hydroxylated (001) surface of anatase TiO$_2$, bearing 4.7 terminal OH groups per square nanometre, reaction O-H* + TiCp2Cl2 → O-Ti(C5H5)2Cl* + HCl (first ligand exchange), periodic surface cell, 1.28 nm² by ωB97M-V//r2SCAN+rVV10 (remark: not checked against measurements) => adsorption energy before reaction (negative if bound) -0.98 eV, reaction energy (from the separated reactants to the separated products) -0.42 eV, reaction energy (from the separated reactants to the adsorbed products, before desorption) -0.72 eV, desorption energy of the gaseous product 0.30 eV
(2×1)-reconstructed Si(001) slab with the remaining surface sites capped by H atoms, reaction In(CH3)3(g) → In(CH3)2* + CH3* (dissociative adsorption) at the two atoms of one dimer (bare Si and bare Si), slab area 2.36 nm² per cell by r2SCAN+rVV10 (remark: not checked against measurements) => adsorption energy before reaction (negative if bound) -0.89 eV, reaction energy (from the separated reactants to the product) -3.26 eV
α-cristobalite SiO$_2$(101) with 4.9 Q3 silanols (single Si-OH) per nm², reaction O-SbCl2* + H2S → O-SbCl(SH)* + HCl (co-reactant's ligand exchange; following O-H* + SbCl3 → O-SbCl2* + HCl; the grafted Sb is bonded to one O of the surface), periodic surface cell, 1.63 nm² by HSE06-D3(BJ)//r2SCAN+rVV10 (remark: not checked against measurements) => adsorption energy before reaction (negative if bound) -0.50 eV, reaction energy (from the separated reactants to the separated products) 0.28 eV, reaction energy (from the separated reactants to the separated products, at the best site found) 0.18 eV, reaction energy (from the separated reactants to the adsorbed products, before desorption) -0.02 eV, desorption energy of the gaseous product 0.30 eV
β-Si$_3$N$_4$(0001) with NH$_2$ at 6.0 × 10¹⁴ cm⁻² and NH at 6.0 × 10¹⁴ cm⁻², reaction N-H* + InCp → N-In* + CpH (first ligand exchange), slab area 1.50 nm² per cell by RPBE//r2SCAN+rVV10 (remark: not checked against measurements) => adsorption energy before reaction (negative if bound) 0.24 eV, reaction energy (from the separated reactants to the separated products) 1.05 eV, reaction energy (from the separated reactants to the separated products, at the best site found) 1.17 eV, reaction energy (from the separated reactants to the adsorbed products, before desorption) 1.27 eV, desorption energy of the gaseous product -0.23 eV